Calculated properties

Calculations on InSn₂Br₅ (I4/mcm) with r2SCAN yield a formation energy of -0.81 eV/atom.